Calculated properties

formula; space group; case; theory; remark; result
Cd3SnSe4 (100); I-42m; 12.5 Å thick film; HISS; -; E_vac − E_CBM 4.65 eV
BaAg6In6; C2/m; neutral Ba-on-In antisite (site 3 of 3), 26-atom cell; SOGGA; -; electronic DOS in a window of about ±0.4 eV centered on the Fermi energy 0.363 states/eV per atom
CaTeMoO6; P-42_1m; -; LDA; doubtful: it includes the strain energy of another functional's geometry; enthalpy of formation -2.33 eV per atom
SrGe2 (11-20); R-3m; 6.2 Å thick film; PBEsol+D3(BJ); -; vacuum work function 2.90 eV
ScIn3GaN5 (11-20); R3m; 5.2 Å thick film; PET-OMat-S (machine-learned potential); -; specific surface energy 1.37 J/m^2
fluorite-type PtSn2; Fm-3m; (110) surface, 4.6 Å film; LDA; -; electronic DOS in a window of about ±0.2 eV centered on the Fermi energy 0.688 states/eV per atom
Y4Ru2Ag; -; (0001) film, ≈8-Å-thick layer with the outermost Y substituted by Er, indices in the ordered crystal's lattice basis; PBEsol; -; magnetic moment 0.74 Bohr magnetons per atom
Rb2CuBr3; Pnma; -; LDA; -; "computed maximum gap around the Fermi energy 1.622 eV; computed energy gap between occupied and unoccupied states 1.622 eV"
La6Sn2NO; Fm-3m; Al substituting for Sn, 1 in 8; vdW-DF3-opt2; doubtful: it includes the strain energy of another functional's geometry; substitution energy E_sub 1.17 eV
Ag2HgGeS2Te2; Fmm2; -; SevenNet-0 (machine-learned potential); "doubtful: it relaxed to a cell whose proportions differ from the given one's by over 8%; without LO-TO splitting"; highest Γ-point phonon frequency 309 1/cm
BaHg2; Imma; (110) surface, 10.8 Å film; PBEsol; -; electronic DOS in a window of about ±0.2 eV centered on the Fermi energy 0.747 states/eV per atom
NaBi2TaO6; R3; W dopant on a Ta site (W_{Ta}), site fraction 1/4; r2SCAN; -; total spin moment per cell 1 μ_B
SrCa3Pd4Cu2Ge6; Cm; -; HSE06; -; enthalpy of formation -0.65 eV per atom
PdTe; -; (11-20) film, ca. 10 Å thick; LDA; -; electronic DOS in a window of about ±0.2 eV centered on the Fermi energy 0.595 states/eV per atom
PdCu2Se4; Imma; neutral Se antisite on the Pd site (Se_{Pd}), 28-atom supercell, referenced to the pure elements; PBEsol; -; E_form 1.34 eV
ScSbSe3; P2_1/m; sheet, 2-layer slab; vdW-DF-cx; -; valence band maximum below the vacuum level 5.39 eV